DFT results

| Compound | Symmetry | Functional | Result |
|---|---|---|---|
| FeCoP | F4̄3m | DFT-r2SCAN | E_f -0.3 eV/atom |
| MnPd₄Ag | P4/mmm | DFT-PBEsol | total magnetic moment per atom 0.0 μB per atom |